Within ωB97M-V//ωB97X-D3(BJ), gaseous Pd(acac)2 (name: bis(acetylacetonato)palladium) is found to have a Pd(4d) character of the attached electron's orbital at the anion's equilibrium geometry of 63 %, an O(2p) character of the attached electron's orbital at the anion's equilibrium geometry of 27 %, a C(2p) character of the attached electron's orbital at the anion's equilibrium geometry of 4 % and an rms radius of the added electron's orbital at the anion equilibrium geometry of 1.7 Å.